Formula	Symmetry	Case	Theory	Mean distance to the nearest neighbour [Å]	Mean distance from the Nb site to its 6 nearest neighbours [Å]
NbSeTe	P6<sub>3</sub>mc, #186	on the lattice of MoSeTe	rev-vdW-DF2	2.649	2.685